Relaxed structures from a DFT study of SiHCl2 adsorbed on Si-terminated NiSi2(111) precovered with 8.7 Cl per nm²

They can include metastable forms and reference structures, such as a clean host or a free molecule. Learned potentials proposed many of the starting structures, and made any amorphous part.

A slab (Cl12HNi36Si73), relaxed in rev-vdW-DF2 with the first 54 atoms held:
122
Lattice="11.5344 0 0 -5.7672 9.9891 0 0 0 27.5" pbc="T T F"
Si 0 2.22 6
Si 3.845 2.22 6
Si 7.69 2.22 6
Si -1.922 5.55 6
Si 1.922 5.55 6
Si 5.767 5.55 6
Si -3.845 8.879 6
Si 0 8.879 6
Si 3.845 8.879 6
Ni 1.922 1.11 6.785
Ni 5.767 1.11 6.785
Ni 9.612 1.11 6.785
Ni 0 4.44 6.785
Ni 3.845 4.44 6.785
Ni 7.69 4.44 6.785
Ni -1.922 7.769 6.785
Ni 1.922 7.769 6.785
Ni 5.767 7.769 6.785
Si 0 0 7.57
Si 3.845 0 7.57
Si 7.69 0 7.57
Si -1.922 3.33 7.57
Si 1.922 3.33 7.57
Si 5.767 3.33 7.57
Si -3.845 6.659 7.57
Si 0 6.659 7.57
Si 3.845 6.659 7.57
Si 1.922 1.11 9.139
Si 5.767 1.11 9.139
Si 9.612 1.11 9.139
Si 0 4.44 9.139
Si 3.845 4.44 9.139
Si 7.69 4.44 9.139
Si -1.922 7.769 9.139
Si 1.922 7.769 9.139
Si 5.767 7.769 9.139
Ni 0 0 9.924
Ni 3.845 0 9.924
Ni 7.69 0 9.924
Ni -1.922 3.33 9.924
Ni 1.922 3.33 9.924
Ni 5.767 3.33 9.924
Ni -3.845 6.659 9.924
Ni 0 6.659 9.924
Ni 3.845 6.659 9.924
Si 0 2.22 10.709
Si 3.845 2.22 10.709
Si 7.69 2.22 10.709
Si -1.922 5.55 10.709
Si 1.922 5.55 10.709
Si 5.767 5.55 10.709
Si -3.845 8.879 10.709
Si 0 8.879 10.709
Si 3.845 8.879 10.709
Si -1.873 3.323 12.293
Si 1.948 3.314 12.271
Si 5.778 3.308 12.289
Si -3.815 6.637 12.322
Si 0.051 6.646 12.297
Si 3.863 6.629 12.292
Si -5.738 9.981 12.288
Si -1.896 9.977 12.284
Si 1.954 9.981 12.289
Ni 0.047 2.208 13.045
Ni 3.85 2.198 13.03
Ni 7.725 2.213 13.012
Ni -3.82 8.888 13.035
Ni 0.043 8.878 13.03
Ni 3.869 8.857 13.022
Ni -1.841 5.531 13.061
Ni 1.96 5.506 13.065
Ni 5.76 5.509 13.062
Si 5.778 1.118 13.815
Si 9.659 1.099 13.785
Si 7.729 4.432 13.772
Si 1.951 7.728 13.81
Si -1.888 7.772 13.788
Si 5.794 7.753 13.791
Si 1.95 1.107 13.937
Si 0.064 4.405 13.944
Si 3.855 4.392 13.941
Si 3.845 2.201 15.442
Si 7.752 2.194 15.428
Si 0.065 2.212 15.468
Si 1.978 5.49 15.52
Si 5.818 5.504 15.53
Si -1.843 5.575 15.524
Si 3.88 8.844 15.462
Si -3.812 8.88 15.481
Si 0.067 8.906 15.47
Ni 9.665 1.064 16.019
Ni 7.785 4.447 15.999
Ni 1.964 7.747 16.045
Ni 5.817 7.736 16.028
Ni -1.875 7.812 16.024
Ni 5.811 1.136 16.063
Ni 0.008 4.429 16.241
Ni 3.941 4.398 16.235
Ni 1.944 1.082 16.272
Si 9.539 3.24 16.916
Si -3.783 6.666 16.901
Si 3.908 6.704 16.938
Si 0.017 6.76 16.934
Si 5.754 9.912 16.93
Si 1.964 9.975 16.942
Si 6.011 3.287 16.975
Si -1.826 9.97 16.954
Si 1.925 2.144 18.275
Cl 3.503 3.597 18.387
Cl 0.591 3.857 18.4
Cl 9.342 2.959 18.958
Cl 6.337 3.468 19.023
Cl -3.746 6.722 18.975
Cl 3.881 6.757 19.014
Cl -0.043 6.864 19.01
Cl 5.531 9.82 19.018
Cl -1.629 9.929 19.05
Cl 1.935 9.896 19.011
Si 1.904 1.554 20.626
H 1.915 0.11 20.945
Cl 0.237 2.393 21.507
Cl 3.55 2.419 21.526

A slab (Cl12HNi36Si73), relaxed in rev-vdW-DF2 with the first 54 atoms held:
122
Lattice="11.5344 0 0 -5.7672 9.9891 0 0 0 27.5" pbc="T T F"
Si 0 2.22 6
Si 3.845 2.22 6
Si 7.69 2.22 6
Si -1.922 5.55 6
Si 1.922 5.55 6
Si 5.767 5.55 6
Si -3.845 8.879 6
Si 0 8.879 6
Si 3.845 8.879 6
Ni 1.922 1.11 6.785
Ni 5.767 1.11 6.785
Ni 9.612 1.11 6.785
Ni 0 4.44 6.785
Ni 3.845 4.44 6.785
Ni 7.69 4.44 6.785
Ni -1.922 7.769 6.785
Ni 1.922 7.769 6.785
Ni 5.767 7.769 6.785
Si 0 0 7.57
Si 3.845 0 7.57
Si 7.69 0 7.57
Si -1.922 3.33 7.57
Si 1.922 3.33 7.57
Si 5.767 3.33 7.57
Si -3.845 6.659 7.57
Si 0 6.659 7.57
Si 3.845 6.659 7.57
Si 1.922 1.11 9.139
Si 5.767 1.11 9.139
Si 9.612 1.11 9.139
Si 0 4.44 9.139
Si 3.845 4.44 9.139
Si 7.69 4.44 9.139
Si -1.922 7.769 9.139
Si 1.922 7.769 9.139
Si 5.767 7.769 9.139
Ni 0 0 9.924
Ni 3.845 0 9.924
Ni 7.69 0 9.924
Ni -1.922 3.33 9.924
Ni 1.922 3.33 9.924
Ni 5.767 3.33 9.924
Ni -3.845 6.659 9.924
Ni 0 6.659 9.924
Ni 3.845 6.659 9.924
Si 0 2.22 10.709
Si 3.845 2.22 10.709
Si 7.69 2.22 10.709
Si -1.922 5.55 10.709
Si 1.922 5.55 10.709
Si 5.767 5.55 10.709
Si -3.845 8.879 10.709
Si 0 8.879 10.709
Si 3.845 8.879 10.709
Si -1.892 3.304 12.309
Si 1.952 3.302 12.311
Si 5.771 3.308 12.287
Si -3.817 6.653 12.292
Si 0.03 6.658 12.289
Si 3.873 6.657 12.289
Si -5.723 9.967 12.292
Si -1.889 9.963 12.279
Si 1.947 9.98 12.268
Ni 7.687 2.205 12.998
Ni 5.788 5.544 13.041
Ni -1.893 5.557 13.036
Ni -3.792 8.858 13.044
Ni 0.046 8.872 13.03
Ni 3.874 8.877 13.023
Ni 0.042 2.172 13.081
Ni 3.873 2.164 13.066
Ni 1.959 5.555 13.054
Si 0.022 4.425 13.76
Si 3.877 4.392 13.777
Si 7.718 4.425 13.794
Si 5.801 7.781 13.816
Si 1.965 1.056 13.948
Si 9.606 1.096 13.859
Si -1.864 7.782 13.916
Si 1.959 7.776 13.886
Si 5.789 1.074 13.952
Si 7.666 2.222 15.367
Si 0.111 8.862 15.418
Si 3.842 8.864 15.437
Si -0.033 2.149 15.545
Si 3.892 2.077 15.545
Si -1.892 5.545 15.482
Si 1.969 5.476 15.494
Si 5.814 5.513 15.483
Si -3.749 8.837 15.493
Ni 3.898 4.336 15.997
Ni 0.013 4.38 15.984
Ni 7.729 4.411 16.043
Ni 5.81 7.756 16.044
Ni 9.516 1.108 16.132
Ni 1.86 1.058 16.234
Ni 1.987 7.635 16.163
Ni -1.795 7.77 16.2
Ni 5.852 1.028 16.3
Si -1.912 3.332 16.938
Si 1.925 3.343 16.885
Si 0.013 6.515 16.937
Si 3.975 6.523 16.893
Si -3.798 6.635 16.941
Si 5.811 3.31 16.953
Si 5.606 9.923 16.976
Si 7.76 0.687 17.579
Si -1.166 9.528 17.736
Cl 2.066 8.623 18.219
Cl 2.72 0.483 18.303
Cl 1.946 3.517 18.948
Cl -1.589 3.57 18.966
Cl 5.594 3.592 18.98
Cl 0.096 6.338 19.013
Cl 4.044 6.419 18.963
Cl 7.596 6.582 18.995
Cl 5.419 9.895 19.05
Cl 7.804 1.357 19.545
Si -0.715 9.329 20.169
H 0.654 8.92 20.558
Cl 4.648 1.167 21.05
Cl -2.016 8.05 21.134

A slab (Cl10Ni36Si72), relaxed in rev-vdW-DF2 with the first 54 atoms held:
118
Lattice="11.5344 0 0 -5.7672 9.9891 0 0 0 27.5" pbc="T T F"
Si 0 2.22 6
Si 3.845 2.22 6
Si 7.69 2.22 6
Si -1.922 5.55 6
Si 1.922 5.55 6
Si 5.767 5.55 6
Si -3.845 8.879 6
Si 0 8.879 6
Si 3.845 8.879 6
Ni 1.922 1.11 6.785
Ni 5.767 1.11 6.785
Ni 9.612 1.11 6.785
Ni 0 4.44 6.785
Ni 3.845 4.44 6.785
Ni 7.69 4.44 6.785
Ni -1.922 7.769 6.785
Ni 1.922 7.769 6.785
Ni 5.767 7.769 6.785
Si 0 0 7.57
Si 3.845 0 7.57
Si 7.69 0 7.57
Si -1.922 3.33 7.57
Si 1.922 3.33 7.57
Si 5.767 3.33 7.57
Si -3.845 6.659 7.57
Si 0 6.659 7.57
Si 3.845 6.659 7.57
Si 1.922 1.11 9.139
Si 5.767 1.11 9.139
Si 9.612 1.11 9.139
Si 0 4.44 9.139
Si 3.845 4.44 9.139
Si 7.69 4.44 9.139
Si -1.922 7.769 9.139
Si 1.922 7.769 9.139
Si 5.767 7.769 9.139
Ni 0 0 9.924
Ni 3.845 0 9.924
Ni 7.69 0 9.924
Ni -1.922 3.33 9.924
Ni 1.922 3.33 9.924
Ni 5.767 3.33 9.924
Ni -3.845 6.659 9.924
Ni 0 6.659 9.924
Ni 3.845 6.659 9.924
Si 0 2.22 10.709
Si 3.845 2.22 10.709
Si 7.69 2.22 10.709
Si -1.922 5.55 10.709
Si 1.922 5.55 10.709
Si 5.767 5.55 10.709
Si -3.845 8.879 10.709
Si 0 8.879 10.709
Si 3.845 8.879 10.709
Si -1.893 3.307 12.292
Si 1.948 3.311 12.316
Si 5.787 3.307 12.292
Si -3.821 6.643 12.3
Si 0.029 6.654 12.297
Si 3.867 6.651 12.296
Si -5.744 9.962 12.3
Si -1.895 9.963 12.302
Si 1.946 9.975 12.278
Ni 0.016 2.184 13.044
Ni 3.88 2.182 13.045
Ni 7.716 2.206 12.99
Ni -1.894 5.536 13.033
Ni 5.791 5.535 13.032
Ni -3.818 8.85 13.036
Ni 0.042 8.869 13.04
Ni 3.856 8.868 13.035
Ni 1.948 5.559 13.06
Si 1.948 1.076 13.832
Si 0.022 4.412 13.785
Si 3.875 4.412 13.788
Si 7.715 4.414 13.825
Si -1.877 7.763 13.824
Si 5.772 7.763 13.823
Si 5.814 1.086 13.889
Si 9.62 1.085 13.887
Si 1.952 7.771 13.923
Si 7.73 2.211 15.362
Si 0.012 2.125 15.526
Si 3.916 2.127 15.529
Si -1.89 5.488 15.49
Si 1.967 5.463 15.526
Si 5.82 5.487 15.487
Si -3.802 8.812 15.523
Si 0.079 8.859 15.491
Si 3.849 8.856 15.488
Ni 0.035 4.345 16.016
Ni 3.899 4.346 16.019
Ni 1.965 1.033 16.078
Ni 7.732 4.384 16.088
Ni -1.865 7.724 16.06
Ni 5.796 7.723 16.058
Ni 5.886 1.085 16.178
Ni 9.579 1.083 16.174
Ni 1.968 7.632 16.201
Si 1.966 3.247 16.916
Si -0.03 6.519 16.92
Si 3.966 6.518 16.928
Si -1.885 3.299 16.99
Si 5.813 3.305 16.998
Si -3.805 6.609 16.964
Si -1.85 9.936 16.99
Si 5.776 9.933 16.991
Si 7.733 0.677 17.589
Cl 1.961 8.626 18.259
Cl 1.966 3.299 18.982
Cl -1.565 3.511 19.02
Cl 5.505 3.515 19.03
Cl -0.117 6.434 18.989
Cl 4.048 6.439 18.999
Cl -3.8 6.656 19.033
Cl -1.841 9.914 19.063
Cl 5.773 9.912 19.064
Cl 7.738 1.339 19.561
